{"formula": "Pd2PtSn2", "sg": "Cmc2_1, no. 36", "case": "(100) surface, slab thickness = 4.3 Å", "xc": "r2SCAN+D3(BJ)-ATM", "work function [eV]": 4.58}
{"formula": "MgFeBi2O6", "sg": "R3, no. 146", "case": "Ca on the Mg site, sublattice concentration 1/4", "xc": "r2SCAN+rVV10", "remark": "doubtful: it includes the strain energy of another functional's geometry", "substitution energy [eV]": -0.68}
{"formula": "ordered Mg0.5Hg0.5Te", "sg": "I-42d, no. 122", "xc": "r²SCAN", "hole mass (harmonic mean over directions) [m_e]": 0.267}
{"formula": "LaRhNiSnSb", "sg": "P4/nmm", "case": "(100) surface, 6.6 Å film", "xc": "HSE06", "work function [eV]": 3.96}
{"formula": "CsNiC2N2Br", "sg": "I4/mmm, no. 139", "case": "neutral vacancy on the N sublattice, vs. pure elements, 28 atoms/cell", "xc": "LDA", "remark": "doubtful: it includes the strain energy of another functional's geometry", "defect formation energy [eV]": 5.47}
{"formula": "Cu2ZnGeSe4", "sg": "Fmm2, no. 42", "xc": "MVS", "median energy of the optical transitions [eV]": 4.726}
{"formula": "Sc5BiTe4", "sg": "C2/m", "case": "S substituting for Te (site 1 of 2), 1 in 12", "xc": "HSE06", "substitution energy [eV]": -2.19}
{"formula": "Sr2NbN3", "sg": "C2/c", "case": "(001) surface, 18.7 Å film", "xc": "r²SCAN", "electron affinity [eV]": 1.85}